GeBi2Sb2I2 (space group #166) was studied in HSE, where its calculated electronic band gap equals 0.4 eV.
Zn2Mg2TeSe3 (space group #42) was studied in HSE06@PBE, where its calculated minimum direct energy gap equals 2.381 eV.